Computed values

HSE06 gives Cd2Sn2HgTe5 [Cm, no. 8] a calculated bandgap of 0.0 eV.